Calculated properties

Task: estimate the AM05 result for Pb2HfZrO6 [P4/mmm] (remark: doubtful).
Answer: hole effective mass (harmonic mean over directions) 1.610 m_e

Task: estimate the PBEsol result for YInN$_{2}$ [Pm, no. 6].
Answer: average of the 6 shortest interatomic distances from the Y site 2.385 Å

Q: What does PBEsol give for luzonite-type Al$_{0.25}$Ga$_{0.75}$As?
A: The average distance from each atom to its closest neighbor is 2.460 Å, the cell length a is 5.689 Å and the average of the 4 shortest interatomic distances from the Ga site is 2.465 Å.

Q: What does r2SCAN give for LiMnRhO4 [Imma] (+2% uniaxial strain along [100])?
A: The total magnetic moment per atom is 0.4 μ_B/atom.